Calculated properties

Th2Se3 (space group #62), (103) face | r2SCAN | work function: 3.52 eV